Calculated properties

[rev-vdW-DF2] CCHCH₂CCCH₂CH₂CO adsorbed on the Ir (211) facet: smallest bond length between C of the adsorbate and Ir of the surface = 1.97 Å, smallest bond length between O of the adsorbate and Ir of the surface = 2.16 Å, longest C-C bond length in the adsorbate = 1.55 Å, internal C-O bond length of the adsorbate = 1.26 Å